{"formula": "regular Si-O bond near the interface of SiO2 on Si0.75Ge0.25(001) strained to Si", "case": "0.6 Å into the Si0.75Ge0.25 from interface 1, total charge 0, reaction: Si-O + HF → Si-F + H-O", "xc": "HSE06", "remark": "one path at one site in one model; not checked against measurements", "energy of the initial state relative to the neutral site alone and HF in the gas [eV]": 0.22, "energy of the transition state relative to the neutral site alone and HF in the gas [eV]": 1.24, "energy of the final state relative to the neutral site alone and HF in the gas [eV]": 0.83}